Computed values

HSE run on Sr2Ag3Zn in Fmmm finished: N(E) within ~0.4 eV of EF = 0.444 states/eV per atom
r²SCAN run on cesium palladium telluride (CsPdTe) in C2/m, No. 12, neutral missing Cs atom, supercell of 36 atoms finished: N(E) within ~0.4 eV of EF = 0.421 states/eV per atom
vdW-DF2 run on intermetallic Th₂Pd₂In in P4/mbm, No. 127, Ga incorporated on the In sublattice, 1 of 6 replaced finished: N(E) within ~0.4 eV of EF = 0.728 states/eV per atom
r²SCAN run on delta-Al₃Pd₂, Lu incorporated on the Pd sublattice, 1 of 12 replaced finished: N(E) within ~0.4 eV of EF = 0.225 states/eV per atom